Task: estimate the optB88-vdW result for InTi<sub>2</sub>N MAX phase.
Answer: computed band gap 0.00 eV
When it is measured, the band gap is 0 eV (Cr2AlC type, a metal, no gap).

Q: What does AM05 give for CdPbGeO4 (Pmc21) (+1.6% biaxial strain in the (100) plane, other dimensions held)?
A: The density of states within about 0.4 eV of the Fermi level is 0.134 states/eV per atom.

Task: estimate the MACE-MPA-0 (machine-learned potential) result for MoSiGe (P3212).
Answer: bulk modulus 208 GPa

Q: What does rVV10 give for WHfS<sub>2</sub>Te<sub>2</sub> (P-6m2)?
A: The energy of formation is -0.73 eV per atom.

Task: estimate the vdW-DF2 result for Ti2GaC (R3m).
Answer: volume 14.6 Å³ per atom

Task: estimate the HISS result for BiAg<sub>2</sub>Ni<sub>3</sub> (P-6m2) (at the lattice parameters of Ni<sub>3</sub>In<sub>2</sub>Bi) (remark: without LO-TO splitting).
Answer: top optical phonon 226 cm⁻¹

Q: What does PET-OMat-S (machine-learned potential) give for Cd3Hg2Zn2S7 (R3m)?
A: The energy of formation is -0.52 eV per atom.

Q: What does DFT (LDA) give for Hf<sub>2</sub>Te (I4/mmm)?
A: The density of states within about 0.2 eV of the Fermi level is 0.773 states/eV per atom and the mean Fermi velocity is 4.542 10⁵ m/s.